compound	symmetry	case	theory	remark	result	experiment
AgNaMnTe2	F222	-	DFT (r2SCAN)	-	hole mass (harmonic mean over directions) 0.514 m_e; largest spin moment on one atom 4.205 μB	-
Ta2TiSiC4	P3m1	P3m1 atomic arrangement with 10% mixed pairs	DFT (r2SCAN)	doubtful: the average over energy may be far from the value at the Fermi level itself, and can even change the other way	density of states within about 0.4 eV of the Fermi level 0.296 states/eV per atom	-
CsScTe2	Ama2	-	PET-OMAD-S (machine-learned potential)	without LO-TO splitting	highest zone-center phonon 312 cm⁻¹	-
InSnO3	P-31m	-2.4% biaxial (0001) strain at constant perpendicular cell length	mTASK	-	onset of strong absorption (10 per μm) 4.120 eV; reflectance at 589 nm 9.295 %; refractive index at 589 nm 1.877; extinction coefficient at 589 nm 0.000; refractive index at 193 nm 1.874; extinction coefficient at 193 nm 0.644	-
Ba2CaNAs	P4/mmm	same cell size and shape as Sr2CaNAs	DFT (r2SCAN)	-	mean distance to the nearest neighbour 2.673 Å; mean distance from the Ba site to its 2 nearest neighbours 2.549 Å	-
Ca2ScSbO6	P4/mmm	-	MS2	doubtful	hole mass (harmonic mean over directions) 1.366 m_e	-
Cs2CeCl6	Fm-3m	-	PBEsol0	-	calculated smallest direct gap 4.362 eV	-
SrBr2	R-3m	-	HSE06+D3	-	density 3.616 g/cm³; mean distance to the nearest neighbour 3.061 Å; lattice constant a 4.586 Å; lattice constant c 37.43 Å; mean distance from the Br site to its 3 nearest neighbours 3.062 Å	SrBr2 (tetragonal, P4/n): density = 4.216 g/cm³ (298 K)